Computed values

formula & case & theory & effective coordination number of Al & mean bond length of Al [Å] & effective coordination number of Hf & mean bond length of Hf [Å] & effective coordination number of N & mean bond length of N [Å] \\
\hline
zincblende AlN with 2.08% of the cations replaced by Hf and 2.08% of the anions by C & fully relaxed, single Al47HfCN47 SQS & r2SCAN+rVV10 & 4.0 & 1.895 & 4.0 & 2.038 & 4.0 & 1.896 \\